DFT-PBE run on Sc₂Sb in P4/nmm finished: D_calc = 5.01 g cm⁻³, formation energy ΔEcp relative to the most competing phases = -20 meV per atom, cohesive energy of the solid = 4.43 eV/atom, DOS at EF = 0.76 per eV per atom